We ran optB88-vdW on In$_3$Ni$_2$ [P$\bar{3}$m1] and found that its average DOS within approximately ±0.4 eV of the Fermi level is 0.351 states/eV per atom.
We ran HSEsol on Mg$_2$Tl(10$\bar{1}$0) [P$\bar{6}$2m] (t$_{film}$ = 14.1 Å) (remark: doubtful) and found that its work function Φ is 3.91 eV.
When Ir$_3$Zn(100) [Imm2] (t$_{film}$ = 8.2 Å) is calculated with MGGAC, the work function Φ is 4.76 eV.
We ran HSE06 hybrid DFT on a (001) film of Mg2YNi (about 12 Å thick (on the ordered crystal's own axes), with Cd for the outermost Mg) and found that its calculated energy gap is 0.00 eV.
We ran rev-vdW-DF2 on Zn substituting for Ga (site 1 of 3) in Ba2Pd3Ga4Sn [C222] (1 in 12) (remark: doubtful: a reported test of magnetic order or of stability may not show what is said of it) and found that its average DOS within approximately ±0.4 eV of the Fermi level is 0.513 states/eV per atom.
When the (001) surface of Sn2GeSi [P21/m] (20.9 Å film, hydrogen-capped) is calculated with optB86b-vdW, the E$_{vac}$ − E$_{VBM}$ is 4.52 eV.
We ran r²SCAN+rVV10 on the (100) surface of KLiCrO4 [I-4] (11.0 Å film) and found that its E$_{vac}$ − E$_{VBM}$ is 5.76 eV.
When Pb at the Al position in AlHf$_2$Ni$_4$Zn [P$\bar{3}$m1] (1/4 substitution) is calculated with HISS, the average DOS within approximately ±0.4 eV of the Fermi level is 0.432 states/eV per atom.
When Se at the P position in As$_2$Nb$_3$P$_2$Ta [C2] (25% Se-doped) is calculated with r2SCAN meta-GGA, the unit cell dimension a is 4.822 Å, the cell length b is 11.64 Å, the lattice constant c is 4.821 Å, the average distance from the impurity site to the 6 nearest atoms is 2.618 Å and the relative change in volume per atom is 1.302 %.
We ran DFT (PBEsol) on Co substituting for Cu (next to 5 Al, 2 Cu and 3 Pt) in Pt2Cu3Al4 [P2/m] (1 in 12) and found that its substitution energy E$_{sub}$ is -0.25 eV.
When GeRu$_4$Si [Pmn2$_1$] is calculated with r2SCAN meta-GGA, the crystallographic density D$_x$ is 10.42 g/cc, the mean nearest-neighbor separation is 2.471 Å, the unit cell dimension a is 4.054 Å, the cell length b is 5.321 Å, the lattice constant c is 7.459 Å and the average bond length from Si to its 10 closest atoms is 2.603 Å.
We ran vdW-DF-C09 on CdGe$_4$N$_8$Zn$_3$ [P1] (remark: doubtful: it includes the strain energy of another functional's geometry) and found that its formation energy per atom is -0.45 eV per atom.
When AgBiCa(10$\bar{1}$0) [P6$_3$mc] (t$_{film}$ = 8.3 Å) is calculated with DFT (PBEsol), the work function Φ is 4.21 eV.
We ran r²SCAN+SOC on AsGa$_3$In$_2$P$_4$ [Cm] and found that its calculated direct band gap is 1.216 eV.
When Al$_4$CoRh$_5$(110) [P4/mmm] (t$_{film}$ = 8.3 Å) is calculated with HSE06 hybrid DFT, the calculated energy gap is 0.00 eV.
We ran TM on In at the Ge position in Ge$_3$Sc$_4$ [I$\bar{4}$3d] (1/12 substitution) (remark: doubtful: it includes the strain energy of another functional's geometry) and found that its substitution energy E$_{sub}$ is 1.64 eV.